non-crystalline In–Ga–Zn oxide with [In]:[Ga]:[Zn] = 4:2:3, O atom (bonded to 2 In and 1 Ga at 1.91 to 2.16 Å), defect-free, melt-quenched sample 4 by HSE06 on r²SCAN geometries (remark: such values missed their lab check; a learned potential made the glass) → quadrupole coupling C_Q of ¹⁷O 4.05 MHz
gaseous WCpH2⁻, triplet, anion of: (cyclopentadienyl)dihydridotungsten by PBE0-D3(BJ)//ωB97X-D3(BJ) (remark: the singlet is spin-contaminated, so the true gap may differ much) → electronic energy of the singlet relative to the triplet 0.20 eV